First-principles data

HSE predicts that Sr2(C2HO4)2(C2O4)·2H2O (P21/c, monoclinic) has a theoretical band gap of 4.62 eV.